Computed values

- clean (111) surface of platinum, one impact of a neutral 4 eV Xe atom, 45° off normal, 0 K slab, initial line of flight 1.37 and 0.74 Å from two Pt atoms of the top layer, depth z positive into the slab from the outermost host atom: r2SCAN molecular dynamics (remark: one trajectory, not a mean) instantaneous projectile kinetic energy (t = 142.3 fs) 2.05 eV, instantaneous projectile kinetic energy (t = 172.3 fs) 2.09 eV, instantaneous projectile kinetic energy (t = 244.3 fs) 2.59 eV, instantaneous projectile kinetic energy (t = 280.3 fs) 2.62 eV, instantaneous projectile kinetic energy (t = 316.3 fs) 2.59 eV, instantaneous projectile kinetic energy (t = 388.3 fs) 2.54 eV
- clean (100) surface of silicon with buckled dimers in a p(2×2) arrangement, one impact of a neutral 25 eV Cl atom, impact along the surface normal, target point offset 0.1 Å from the highest Si, initial lateral distances 0.10 Å to top Si and 1.82 Å to subsurface Si (1.4 Å deep), substrate temperature 0 K, depths referenced to the highest host atom, positive inward: r2SCAN molecular dynamics (remark: one trajectory, not a mean) instantaneous projectile kinetic energy (t = 0.8 fs) 25.74 eV, instantaneous projectile kinetic energy (t = 6.1 fs) 26.31 eV, instantaneous projectile kinetic energy (t = 11.3 fs) 27.56 eV, instantaneous projectile kinetic energy (t = 16.4 fs) 27.96 eV, instantaneous projectile kinetic energy (t = 22.2 fs) 8.41 eV, instantaneous projectile kinetic energy (t = 23.3 fs) 4.24 eV
- clean (100) surface of tungsten, one impact of a neutral 25 eV He atom, perpendicular impact on a slab at 0 K, lateral offsets of 1.36 Å from an uppermost W and 1.23 Å from W lying 1.5 Å below the top, depth positive below the highest host atom: r2SCAN molecular dynamics (remark: one trajectory, not a mean) instantaneous projectile kinetic energy (t = 12.2 fs) 16.68 eV, instantaneous projectile kinetic energy (t = 14.7 fs) 12.21 eV, instantaneous projectile kinetic energy (t = 19.1 fs) 8.16 eV, instantaneous projectile kinetic energy (t = 27.4 fs) 15.76 eV, instantaneous projectile kinetic energy (t = 42.1 fs) 13.37 eV, instantaneous projectile kinetic energy (t = 54.6 fs) 13.22 eV
- bare monoclinic HfO2(-111), one impact of a neutral 50 eV Ar atom, incident along the normal, aimed at a point 0.1 Å from the middle of the widest gap between the top atoms, on a line that passes 0.30 Å from O 2.0 Å below the top and 1.78 Å from Hf 1.5 Å below the top, slab at 0 K, depths below the host's highest atom, negative above it: r2SCAN molecular dynamics (remark: one trajectory, not a mean) instantaneous projectile kinetic energy (t = 24.8 fs) 20.81 eV, instantaneous projectile kinetic energy (t = 29.8 fs) 9.70 eV, instantaneous projectile kinetic energy (t = 72.3 fs) 0.69 eV, instantaneous projectile kinetic energy (t = 146.2 fs) 0.23 eV, instantaneous projectile kinetic energy (t = 188.6 fs) 0.10 eV, instantaneous projectile kinetic energy (t = 272.8 fs) 0.11 eV